At the r2SCAN ΔSCF level, amorphous Ga-Zn oxide (Ga:Zn = 1:2) (defect-free, quenched sample 7) (remark: such values missed their lab check; a learned potential made the glass) shows a Δ(ΔBE) vs. crystalline β-Ga₂O₃ (mean O 1s BE minus mean Ga 2p BE) of -0.21 eV and a shift in mean XPS binding energy difference (O 1s − Zn 2p), referenced to crystalline ZnO of -0.31 eV.
At the r2SCAN level, an O atom (bonded to 2 In and 2 Zn; 3.58 Å from the defect) at interstitial H (charge -1; as a hydroxyl; nearest metals Ga at 2.3 Å, Zn at 2.3 Å, Zn at 2.6 Å, Zn at 2.7 Å and Zn at 2.8 Å) in amorphous In-Ga-Zn-O (In:Ga:Zn = 1:3:6) (remark: not checked against measurements; a learned potential made the glass; metals trap two of the electrons, and in HSE06 such forms are almost never as stable as charge +1; without the cell's charged background, about 0.2 eV higher per unit of positive charge; with the core hole its sign may differ) shows an O 1s XPS binding energy shift (initial-state approximation) referenced to the mean of all O sites in the defect-free film of 0.14 eV and an initial-state O 1s core-level binding energy shift relative to the same atom in the defect-free structure of -0.04 eV.
According to PBEsol at r2SCAN's lattice, the (Al_Y–N_O) defect complex in cubic yttrium oxide (Ia3̄) (charge +3, C1 symmetry, local vibrational mode: the 3rd highest of 6) (remark: its lab check passed, but had no case like this) has a wave number within the harmonic approximation of 683 cm⁻¹.
According to HSE06 (relaxed in HSE06), F_O in amorphous In-Zn oxide (In:Zn = 2:1) (O position with first-shell Zn at 1.89, 1.98 Å and In at 2.15, 2.18 Å in the undefected host, E_F at the CB minimum, (1/2)F₂ and (1/2)O₂ as energy references) (remark: a learned potential made the glass; not checked against measurements; one site in one model; includes a lasting rearrangement of the glass) has a formation energy in charge state +1 of -1.45 eV.
According to LAK with a full core hole on r2SCAN geometries, the O atom (of those within 4 Å) whose 1s level changes most at an O vacancy (charge 0) in amorphous In-Zn mixed oxide with a molar In-to-Zn ratio of 5:1 (remark: such values missed their lab check; a learned potential made the glass; most sites may ionize in a larger cell; some sites aren't minima in HSE06; some sites include a lasting rearrangement of the glass) has a change in onset energy of an atom's O K-edge absorption on introducing the defect, highest of 21 sites of 0.06 eV, a standard deviation (1σ) of the O K-edge absorption onset shift over 21 sites of 0.17 eV, an O K-edge onset shift relative to the same atom without the defect, averaged over the 3 sites bonded to 2 In and 2 Zn of -0.11 eV, a shift of the O K-edge absorption onset relative to the same atom without the defect, mean over the 4 sites bonded to 3 In of -0.22 eV, an O K-edge onset shift relative to the same atom without the defect, averaged over the 8 sites bonded to 3 In and 1 Zn of -0.22 eV and a shift of the O K-edge absorption onset relative to the same atom without the defect, mean over the 4 sites bonded to 4 In of -0.37 eV.
At the binary-encounter-Bethe (BEB) theory on G0W0 levels//ωB97X-D3(BJ) level, gaseous SiH2(thf) (name: dihydrido(tetrahydrofuran)silicon) (remark: not checked against measurements) shows a total electron-impact ionization cross section at 8 eV of 0.225 Å², a total electron-impact ionization cross section at 10 eV of 1.09 Å², a total electron-impact ionization cross section at 12 eV of 2.06 Å², a total electron-impact ionization cross section at 15 eV of 3.90 Å², a total electron-impact ionization cross section at 20 eV of 7.53 Å² and a total electron-impact ionization cross section at 30 eV of 12.8 Å².
At the r2SCAN+rVV10 level, initially bare Rh(100), after adsorbing 3.5 I per nm² (1.15 nm² cell) (remark: from a provisional projection; its electronic state is in doubt; r2SCAN+rVV10's magnetism here may be an artefact) shows an initial-state average ICOHP of the back bonds to Rh left unbroken, for surface Rh that gains 1 added I neighbors of -1.33 eV and an average back-bond ICOHP to Rh after surface modification (unbroken bonds, surface Rh with 1 added I) of -1.27 eV.
According to r2SCAN with half a core hole, an O atom (neighbours Ga at 1.87 Å (which has 4 O), Ga at 1.89 Å (4 O), In at 2.11 Å (5 O); 2.23 Å from the defect) at an O vacancy (charge 0; the missing O was bonded to 3 Ga; nearest metals Ga at 1.5 Å, Ga at 1.6 Å, Ga at 2.3 Å, In at 3.1 Å and Ga at 3.4 Å) in amorphous In-Ga mixed oxide with a molar In-to-Ga ratio of 1:5 (remark: such values missed their lab check; a learned potential made the glass) has an O K-edge XAS onset shift vs. the same atom in the defect-free structure of 0.07 eV and an O K-edge XAS spectral centroid relative to that of the same atom in the absence of the defect of -0.23 eV.